First-principles data

| crystal | space group | case | functional | remark | defect formation energy [eV] |
|---|---|---|---|---|---|
| CaCu2O3 | Pmmn | neutral Cu vacancy, 24-atom cell, from the pure elements | SevenNet-l3i5 (machine-learned potential) | - | 1.06 |
| B6P5N | Cm | neutral B vacancy (site 2 of 4), 36-atom cell, from the pure elements | MACE-MPA-0 (machine-learned potential) | - | 2.10 |
| Ca₆HfO₈ | No. 225 | neutral O self-interstitial, 30-atom simulation cell, with respect to the elemental phases | WC | doubtful: it includes the strain energy of another functional's geometry | 0.91 |
| AgSbTe2 | R-3m | neutral Te vacancy, 28-atom cell, from the pure elements | DFT-PBE | - | 1.44 |
| Li₁₅Si₄ | No. 220 | neutral Li vacancy (13-fold site), 38-atom supercell, Li-rich conditions | PET-OMAD-S (machine-learned potential) | - | 1.16 |
| Sn₃PbSe₄ | No. 221 | neutral Se vacancy (next to 6 Sn), 32-atom simulation cell, with respect to the elemental phases | DFT-PBEsol | doubtful | 2.17 |
| WMo₃S₅Se₃ | No. 6 | neutral Mo vacancy (next to 4 S and 2 Se), 24-atom simulation cell, with respect to the elemental phases | SevenNet-0 (machine-learned potential) | doubtful: it includes the strain energy of another functional's geometry | 4.75 |
| beta-Ge3N4 | P63/m | neutral Ge-on-N antisite (site 2 of 2), 28-atom cell, Ge-rich | PET-OMat-S (machine-learned potential) | - | 3.97 |
| LiAuS | No. 70 | neutral Li self-interstitial, 24-atom simulation cell, with respect to the elemental phases | PET-OMat-S (machine-learned potential) | - | -0.51 |
| zinc-blende InP | - | neutral interstitial F atom, 32-atom supercell, P-rich conditions | SevenNet-l3i5+D3(BJ) (machine-learned potential) | - | -2.62 |
| HfTi₂WSi₈ | No. 6 | neutral Ti vacancy (site 1 of 2), 24-atom simulation cell, with respect to the elemental phases | DFT-PBEsol | doubtful: it includes the strain energy of another functional's geometry | 2.07 |
| chalcopyrite AgInSe₂ | No. 122 | neutral Ag vacancy, 32-atom simulation cell, with respect to the elemental phases | DFT-PBE | - | 0.90 |